According to DFT-HSE06, the (100) surface of BaCuSeF in P4/nmm (8.3 Å film) has an E$_{vac}$ − E$_{CBM}$ of 1.61 eV.

According to DFT-r2SCAN, the (100) facet of orthorhombic AsCa$_{2}$CdSb in Cmc2$_{1}$ (t$_{film}$ = 8.8 Å) has an E$_{vac}$ − E$_{CBM}$ of 2.86 eV.

According to r2SCAN+rVV10, the (010) facet of monoclinic C$_{2}$CoLa in Cc (t$_{film}$ = 13.5 Å) has an E$_{vac}$ − E$_{CBM}$ of 2.88 eV.

At the HISS level, a sheet of Hf2Zr2SnS10 in C2/m (2 layers) shows an E$_{vac}$ − E$_{CBM}$ of 5.44 eV.

At the DFT-r2SCAN level, a (11-20)-oriented surface of GdTlSe2 (gadolinium thallium selenide) in R-3m, #166 (4.1 Å film) shows an E$_{vac}$ − E$_{CBM}$ of 2.98 eV.

According to DFT-r2SCAN, the (11$\bar{2}$0) facet of rhombohedral MgS$_{2}$ in R$\bar{3}$m (t$_{film}$ = 9.8 Å) has an E$_{vac}$ − E$_{CBM}$ of 3.73 eV.

According to DFT-PBEsol, the (010) facet of monoclinic Cd$_{5}$SSe$_{2}$Te$_{2}$ in Cm (t$_{film}$ = 6.6 Å) has an E$_{vac}$ − E$_{CBM}$ of 3.99 eV.

At the DFT-HSE06 level, Co substituting for Ga (6-fold site) in a sheet of Ga2S3 (1 in 16) (remark: doubtful) shows an E$_{vac}$ − E$_{CBM}$ of 4.48 eV.

At the DFT-HSE06 level, the (010) facet of monoclinic O$_{2}$Sc in C2/m (t$_{film}$ = 8.4 Å) shows an E$_{vac}$ − E$_{CBM}$ of 1.36 eV.

According to HISS, the (101) facet of alpha-O$_{2}$Te (t$_{film}$ = 4.1 Å) has an E$_{vac}$ − E$_{CBM}$ of 3.23 eV.

At the DFT-PBEsol level, arsenic replacing sulfur (site 2 of 2) in a sheet of Mo$_{3}$S$_{2}$Se$_{4}$ (x_As = 16.7%) (remark: doubtful) shows an E$_{vac}$ − E$_{CBM}$ of 5.23 eV.

According to DFT-PBEsol, the (100) facet of orthorhombic CsGaP in Immm (t$_{film}$ = 7.7 Å) has an E$_{vac}$ − E$_{CBM}$ of 2.94 eV.

According to SCAN+rVV10, the (001) facet of monoclinic BiLaO$_{4}$ in C2/c (t$_{film}$ = 10.3 Å) has an E$_{vac}$ − E$_{CBM}$ of 4.77 eV.

According to HISS+SOC, the (110) surface of Rb2Pt3S4 in Fmmm (5.5 Å film) has an E$_{vac}$ − E$_{CBM}$ of 2.44 eV.

According to TASK, a (001)-oriented film of BaMgS$_{2}$ (thickness t ≈ 9 Å (ordered-cell indices)) has an E$_{vac}$ − E$_{CBM}$ of 0.86 eV.

At the DFT-r2SCAN level, the (010) facet of monoclinic O$_{2}$S$_{2}$SnSr$_{2}$ in C2/m (t$_{film}$ = 5.7 Å) shows an E$_{vac}$ − E$_{CBM}$ of 2.05 eV.